{"formula": "Ti₂CN", "sg": "R3̄m", "case": "neutral Ti vacancy defect, 28-atom cell, from the pure elements", "xc": "PET-MAD-S 1.6 (machine-learned potential)", "energy of formation [eV]": 6.30}
{"formula": "4H-SnS₂", "case": "atomically thin sheet, 1 layer", "xc": "SCAN", "remark": "doubtful: it includes the strain energy of another functional's geometry", "E_form [eV atom⁻¹]": -0.45}
{"formula": "RhLaSi₃(100) surface", "sg": "I4mm", "case": "10.6 Å film", "xc": "DFT-PBE", "remark": "doubtful: it includes the strain energy of another functional's geometry", "surface energy [J/m^2]": 1.11}
{"formula": "Li₂SiGeO₅", "sg": "Cc", "xc": "SevenNet-0+D3(BJ) (machine-learned potential)", "V/N [Å³ per atom]": 12.0}
{"formula": "AlCd(101̄0) surface", "sg": "R3̄m", "case": "4.3 Å film", "xc": "DFT-PBE", "remark": "doubtful", "average DOS within approximately ±0.2 eV of the Fermi level [states/eV per atom]": 0.451}
{"formula": "zinc-blende InN(110) surface", "case": "8.9 Å film", "xc": "DFT-PBE", "CBM depth below vacuum [eV]": 4.74, "experiment": "InN (P63mc): electron affinity = 5.8 eV (approximate)"}
{"formula": "ordered Sb₂S₁.₅Se₁.₅", "sg": "Pm", "case": "neutral Se vacancy defect (site 2 of 6), 40-atom cell", "xc": "PBE+D3(BJ)", "mean outward displacement of first-shell atoms from the defect site [Å]": -0.119, "maximum host-atom displacement [Å]": 0.368}
{"formula": "TaAsP", "sg": "Cm", "xc": "LAK", "remark": "doubtful: it includes the strain energy of another functional's geometry", "E_form [eV atom⁻¹]": -0.50}
{"formula": "HfTiSi4", "sg": "C2/m", "case": "(001) surface, 19.2 Å film", "xc": "DFT (LDA)", "average DOS within approximately ±0.2 eV of the Fermi level [states/eV per atom]": 0.283}
{"formula": "marcasite-type FeSe₂(010) surface", "sg": "Pnnm", "case": "11.6 Å film", "xc": "r2SCAN+rVV10", "remark": "doubtful", "theoretical E_g^dir [eV]": 0.434}
{"formula": "AuLa", "sg": "Pm3̄m", "xc": "DFT-PBEsol", "E_form [eV atom⁻¹]": -0.72}
{"formula": "In₃PAs₂", "sg": "P3m1", "xc": "DFT-PBEsol", "lattice parameter a [Å]": 4.248, "cell parameter along the c axis [Å]": 10.41}